Crystal  System  Method  Remark  Initial-state Ga 1s binding-energy shift (relative to its element's mean in the defect-free film) [eV]  Initial-state Ga 1s binding-energy shift (relative to the same atom without the defect) [eV]
low-density amorphous InGaZnO₄ (5.24 g/cm³)  Ga atom (bonded to 4 O; 3.67 Å from the defect) at an O vacancy (charge +2; the missing O was bonded to 2 In, 1 Ga and 1 Zn; nearest metals Zn at 1.9 Å, Ga at 2.0 Å, In at 2.3 Å, In at 3.1 Å and In at 3.6 Å)  DFT (r2SCAN)  not checked against measurements; a learned potential made the glass; includes a lasting rearrangement of the glass; without the cell's charged background, about 0.2 eV higher per unit of positive charge; with the core hole its sign may differ  0.37  0.37